When the (001) surface of V2SiO5 in I41/amd is calculated with r2SCAN (remark: may be polar), the surface energy per unit area is 2.21 J/m².
When the (111) GaPdY2 surface in P21/m, no. 11 is calculated with r2SCAN, the E_vac − EF is 3.47 eV.
We ran G0W0 from r²SCAN on WSb14O24 in P1, no. 1 and found that its onset energy of fast electron-initiated impact ionization (G0W0) is 7.4 eV, its one-shot GW band gap adopted for the impact-ionization rate calculation is 5.09 eV, its fast impact ionisation onset E_onset for holes (G₀W₀) is 8.2 eV and its G_0W_0 lifetime τe at E − E_CBM = 15 eV is 0.92 fs.
We ran r²SCAN+rVV10 on NaGeSbTe3 in P3m1 and found that its V/N is 29.7 Å³/atom.
We ran Boltzmann equation in r²SCAN+U on spinel Rh2MgO4 (temperature: 300) and found that its r2SCAN+U direction-averaged lattice thermal conductivity κL at room temperature is 55.97 W/(m K), its r2SCAN+U BTE phonon thermal conductivity κph in the direction of poorest heat conduction at room temperature is 55.97 W/(m K), its lattice thermal conductivity anisotropy κ_max/κ_min at room temperature (r2SCAN+U, BTE) is 1.00, its mean phonon Γ/ω at room temperature (r2SCAN+U BTE) is 0.46 % and its relative contribution of phonon coherences to the lattice thermal conductivity at room temperature (BTE, r2SCAN+U) is 0.70 %.
When Cu2BaO2 in I41/amd, no. 141 is calculated with HSEsol, the calculated energy gap is 2.49 eV.
We ran r2SCAN on the (150) MoNbB surface in Cmcm, no. 63 and found that its surface energy per unit area is 3.16 J/m².
We ran r2SCAN on PbIn4Sr3 in Cmcm, no. 63 and found that its ΔEf is -0.63 eV per atom.
When VNa2O3 in C2/c, no. 15 is calculated with r2SCAN (remark: the magnetic order is undecided), the magnetization M is 0.17 μB/atom.
We ran r2SCAN on Ho3Pd3Ga8 in Immm and found that its mass per unit volume is 9.13 g/cc, its E_hull (compound itself excluded from the hull) is -1 meV atom⁻¹ and its N(EF) is 0.34 per eV per atom.
When orthorhombic neodymium orthoferrite is calculated with r2SCAN (remark: 4f moments left out), the magnetization M is 0.00 μB/atom.
We ran r2SCAN on ScCu3Se3 in R-3, no. 148 and found that its magnetization M is 0.00 μB/atom.
We ran r2SCAN on the (2-1-13) AlNi4Si3 surface in R3, no. 146 (no spin) and found that its surface energy per unit area is 1.25 J/m².
We ran r2SCAN on CrMo2B2 in P4/mbm, no. 127 and found that its V/N is 10.6 Å³/atom.
When the (201) MnBaSe2 surface in Pnma, no. 62 is calculated with r²SCAN+rVV10, the surface energy per unit area is 0.62 J/m².
We ran r²SCAN+rVV10 on CuInSnSe4 in I-4 and found that its static εr is 11.9.
When Al2Te2Se in Cc is calculated with HSE06, the calculated minimum direct band gap is 3.07 eV.
We ran r2SCAN on Sc4AsTe3 in Cmmm, no. 65 and found that its incompressibility is 71 GPa.
We ran r²SCAN+rVV10 on the (001) SmRbSe4 surface in P4/nbm, no. 125 (remark: may be polar) and found that its surface energy per unit area is 0.84 J/m².
When ε-titanium monoxide is calculated with PBEsol, the 300 K nanowire resistivity for a square cross section 8 nm on a side is 56.1 μΩ cm.
We ran r²SCAN+rVV10 on InAlSb2 in P-4m2 and found that its maximum directional lattice thermal conductivity at room temperature from the Boltzmann transport equation with r2SCAN is 17.39 W/(m K) and its increase in lattice thermal conductivity on isotopic purification at room temperature (dispersion-corrected r2SCAN) is 0.73 %.
We ran r2SCAN on Sc2SeS2 in Immm, no. 71 and found that its maximum directional lattice thermal conductivity at room temperature from the Boltzmann transport equation with r2SCAN is 12.58 W/(m K).
We ran r2SCAN on α-NaMnO2 in C2/m and found that its incompressibility is 104 GPa.
We ran r2SCAN on In2Ag3Ba2 in Cmcm, no. 63 and found that its rms Fermi velocity is 4.78 10⁵ m/s, its a-axis plasma frequency is 3.16 eV, its ωp,b is 2.85 eV and its c-axis plasma frequency is 3.53 eV.